First-principles data

cubic Rb2CaIrO6 [Fm-3m] by DFT-r2SCAN → minimum iridium–oxygen bond distance d_min 1.87 Å, minimum calcium–oxygen bond distance d_min 2.33 Å, minimum rubidium–oxygen bond distance d_min 2.98 Å
orthorhombic RbLiLa2Se4 [Cmcm] by r2SCAN+rVV10 → minimum lithium–selenium bond distance d_min 2.52 Å, minimum lanthanum–selenium bond distance d_min 2.97 Å, minimum rubidium–selenium bond distance d_min 3.45 Å
cubic BaAg4Sn [F-43m] by DFT-r2SCAN → nearest-neighbour Ag–Ag distance 2.88 Å, minimum silver–tin bond distance d_min 3.38 Å, minimum barium–silver bond distance d_min 3.39 Å
tetragonal Sc2PtZn [P4/mmm] by DFT-r2SCAN → minimum scandium–platinum bond distance d_min 2.84 Å, minimum scandium–zinc bond distance d_min 2.89 Å
rhombohedral UHSBr [R3m] by r2SCAN+rVV10 → minimum uranium–hydrogen bond distance d_min 2.21 Å, minimum uranium–sulfur bond distance d_min 2.71 Å, minimum hydrogen–bromine bond distance d_min 2.88 Å
tetragonal MgTi2Pt9 [P4/mmm] by DFT-r2SCAN → minimum titanium–platinum bond distance d_min 2.69 Å, nearest-neighbour Pt–Pt distance 2.75 Å, minimum magnesium–platinum bond distance d_min 2.77 Å
monoclinic KAlP [C2/m] by DFT-r2SCAN → minimum aluminum–phosphorus bond distance d_min 2.44 Å, minimum potassium–phosphorus bond distance d_min 3.09 Å
tetragonal BaY4Au5 [P4/mmm] by DFT-r2SCAN → minimum yttrium–gold bond distance d_min 3.00 Å, minimum barium–gold bond distance d_min 3.50 Å